DFT results

Compound & Symmetry & Case & Functional & Remark & Average in-plane stress (σ_xx + σ_yy)/2 (tensile > 0) [GPa] \\
\hline
Rh2Ni3 & Immm & -1.5% biaxial strain parallel to (100) & r2SCAN & doubtful: two programs disagree under PBEsol & -6.746 \\